First-principles data

InGaZnO₄ (amorphous), O atom (neighbours Zn at 2.06 Å (which has 4 O), In at 2.08 Å (5 O), In at 2.16 Å (6 O), In at 2.41 Å (6 O)), defect-free, quenched sample 1, 1 eV broadening, energy scale calibrated to ZnO's measured peak
functional: r2SCAN with a full core hole
remark: not checked against measurements; a learned potential made the glass
absolute height of the 1st of 2 peaks in the oxygen K-edge absorption spectrum: 1.05 Mb
σ_abs at O K-edge peak 2 of 2: 0.77 Mb